1. elementary step CF3CO* + * → CCF3* + O* on Ir(100): harmonic transition-state theory on optB88-vdW//rev-vdW-DF2 (remark: the same calculation in rev-vdW-DF2 missed its lab check on barriers) log10 of the forward rate coefficient in s⁻¹ at 200 °C 7.0, log10 of the forward rate coefficient in s⁻¹ at 300 °C 8.1, log10 of the forward rate coefficient in s⁻¹ at 400 °C 8.8, log10 of the reverse rate constant in s⁻¹ at 300 °C, per site at unit coverages 5.4
2. step CH3OH* → CH3* + OH* on the (10-15) surface of ruthenium precovered with 1.8 PhEt per nm², 1.69 nm² cell, PhEt: ethylbenzene: harmonic transition-state theory on optB88-vdW//rev-vdW-DF2 (remark: the same calculation in rev-vdW-DF2 missed its lab check on clean surfaces' barriers; only an estimate, as no saddle converged) log10 of the forward rate coefficient in s⁻¹ at 200 °C -1.7, log10 of the forward rate coefficient in s⁻¹ at 300 °C 0.9, log10 of the forward rate coefficient in s⁻¹ at 400 °C 2.8, log10 of the reverse rate constant in s⁻¹ at 300 °C, per site at unit coverages -10.4, log10 of the reactive sticking coefficient at 300 °C, neglecting site blocking by the layer -9.2
3. H2O2(a) → OOH(a) + H(a) on the Mo(110) surface with a preadsorbed oxygen density of 10.7 atoms/nm², 1.12 nm² cell: harmonic transition-state theory on optB88-vdW//rev-vdW-DF2 (remark: the same calculation in rev-vdW-DF2 missed its lab check on clean surfaces' barriers; an adsorbed state may be short-lived; the layer has a lower arrangement that the search missed; only an estimate, as no saddle converged) log10 of the forward rate coefficient in s⁻¹ at 200 °C 3.7, log10 of the forward rate coefficient in s⁻¹ at 300 °C 5.3, log10 of the forward rate coefficient in s⁻¹ at 400 °C 6.3
4. the reaction Al(C2H5)2(dmap)* → Al(C2H5)(dmap)* + C2H5* on Al/Cu-terminated θ-CuAl2(101), dmap: 1-dimethylamino-2-propoxide: harmonic transition-state theory on rev-vdW-DF2 (remark: this method missed its lab check on barriers) log10 of the forward rate coefficient in s⁻¹ at 200 °C 6.0, log10 of the forward rate coefficient in s⁻¹ at 300 °C 7.1, log10 of the forward rate coefficient in s⁻¹ at 400 °C 7.9, log10 of the reverse rate constant in s⁻¹ at 300 °C, per site at unit coverages 3.3, log10 γ at 300 °C, γ = reaction probability per gas-surface collision 0.0
5. CHCHCCHC* → CHCCHC* + CH* on Rh(100): harmonic transition-state theory on optB88-vdW//rev-vdW-DF2 (remark: the same calculation in rev-vdW-DF2 missed its lab check on barriers) log10 of the forward rate coefficient in s⁻¹ at 200 °C 2.1, log10 of the forward rate coefficient in s⁻¹ at 300 °C 4.1, log10 of the forward rate coefficient in s⁻¹ at 400 °C 5.5, log10 of the reverse rate constant in s⁻¹ at 300 °C, per site at unit coverages -1.1
6. reaction Co(cyclo[CCHCHCHCH])* → Co* + cyclo[CCHCHCHCH]* on Co/Si-terminated CoSi2(110): harmonic transition-state theory on r2SCAN+rVV10//rev-vdW-DF2 (remark: the same calculation in rev-vdW-DF2 missed its lab check on barriers; the saddle has no imaginary mode on a rigid slab) log10 of the forward rate coefficient in s⁻¹ at 200 °C 5.9, log10 of the forward rate coefficient in s⁻¹ at 300 °C 7.1, log10 of the forward rate coefficient in s⁻¹ at 400 °C 8.0, log10 of the reverse rate constant in s⁻¹ at 300 °C, per site at unit coverages 4.3
7. the reaction Ni(EtCp)2* → Ni(EtCp)* + (EtCp)* on Al/Ni-terminated NiAl(110) precovered with 11.0 H per nm², 1.64 nm² cell: harmonic transition-state theory on RPBE//rev-vdW-DF2 (remark: may be too fast, as any rise to the separated fragments isn't counted; the reactant is unbound in this method, so this means little) log10 of the forward rate coefficient in s⁻¹ at 200 °C -1.7, log10 of the forward rate coefficient in s⁻¹ at 300 °C 0.6, log10 of the forward rate coefficient in s⁻¹ at 400 °C 2.2
8. reaction Ru(acac)2* → Ru(acac)* + acac* on Al/Ru-terminated RuAl(110), acac: acetylacetonate: harmonic transition-state theory on RPBE//rev-vdW-DF2 (remark: a much lower path may exist; DFT didn't follow the whole path) log10 of the forward rate coefficient in s⁻¹ at 200 °C -3.7, log10 of the forward rate coefficient in s⁻¹ at 300 °C -0.7, log10 of the forward rate coefficient in s⁻¹ at 400 °C 1.4, log10 of the reverse rate constant in s⁻¹ at 300 °C, per site at unit coverages -3.7
9. the reaction NiCp(NO)* + H* → Ni(NO)* + CpH* on Ni/Si-terminated NiSi(010) (axes b < a < c): harmonic transition-state theory on r2SCAN+rVV10//rev-vdW-DF2 (remark: the same calculation in rev-vdW-DF2 missed its lab check on barriers; the path may rise further; only an estimate, as no saddle converged) log10 of the site-normalized forward rate constant in s⁻¹ at unit coverages, 200 °C -3.4, log10 of the site-normalized forward rate constant in s⁻¹ at unit coverages, 300 °C -0.5, log10 of the site-normalized forward rate constant in s⁻¹ at unit coverages, 400 °C 1.4, log10 of the reverse rate constant in s⁻¹ at 300 °C, per site at unit coverages -3.6